DFT results

Q: What does r2SCAN give for trigonal K2TeO3 (P-3)?
A: The number of electrons in occupied 3p states per K atom is 6.0, the occupied K 3p band centre relative to the VBM is -11.76 eV, the number of electrons in occupied 5s states per Te atom is 1.2, the occupied Te 5s band centre relative to the VBM is -7.94 eV, the number of electrons in occupied 5p states per Te atom is 2.1 and the occupied Te 5p band centre relative to the VBM is -3.57 eV.

Q: What does r2SCAN+U give for cubic Ba4Ta3VO12 (Im-3m)?
A: The number of electrons in occupied 2p states per O atom is 5.0 and the E_F-referenced center of mass of the occupied O 2p partial DOS is -5.87 eV.

Task: estimate the r2SCAN+rVV10 result for triclinic C8H14F3PS (P-1).
Answer: number of electrons in occupied 3p states per S atom 4.6, occupied S 3p band centre relative to the VBM -0.82 eV, number of electrons in occupied 2p states per F atom 5.2 and occupied F 2p band centre relative to the VBM -6.93 eV

Task: estimate the r2SCAN result for orthorhombic PuPtHg (Cmcm).
Answer: number of electrons in occupied 5d states per Hg atom 9.9 and E_F-referenced center of mass of the occupied Hg 5d partial DOS -7.64 eV